[SevenNet-0 (machine-learned potential)] La₂Ca₄As₃O₂ (I4/mmm), (101) facet, 8.9 Å film: E_surf = 0.51 J/m²
[DFT (PBEsol)] MgSi2O5 (Cmcm): reciprocal of the direction-averaged inverse hole effective mass = 2.651 m_e, shear modulus (VRH average) = 83.72 GPa, isotropic Young's modulus in the Voigt–Reuss–Hill (VRH) scheme = 216.3 GPa, Poisson's ratio (Hill) = 0.292, longitudinal sound velocity vl (polycrystalline) = 9.012 km s⁻¹
[r2SCAN+D3(BJ)-ATM+SOC] SrBiBS4 (C2/m), (110) surface, 11.2 Å film (remark: doubtful: it includes the strain energy of another functional's geometry): E_surf = 0.45 J/m²
[r2SCAN meta-GGA] Cr₂W₃V₃ (Immm), (010) facet, 6.4 Å film: mean density of states in a window of roughly ±0.2 eV centred on EF = 1.083 states/eV per atom
[GAM] Sn₂Ir (Fm3̄m): mean density of states in a window of roughly ±0.4 eV centred on EF = 0.446 states/eV per atom
[MGGAC] Co2FeSi (Fm-3m), Zn substituting for Co, 1 in 16: mean density of states in a window of roughly ±0.4 eV centred on EF = 0.290 states/eV per atom, spin polarisation near the Fermi level = -5.02 %, total spin moment per cell = 46.97 μB, maximum atom-resolved spin moment = 3.173 μB
[HSEsol] Li3YAs2 (P-3m1), (11-20) surface, 12.6 Å film: theoretical min. direct gap = 1.703 eV
[DFT-LDA] Rh5Si3 (Pbam), (010) surface, 10.1 Å film: mean density of states in a window of roughly ±0.2 eV centred on EF = 0.591 states/eV per atom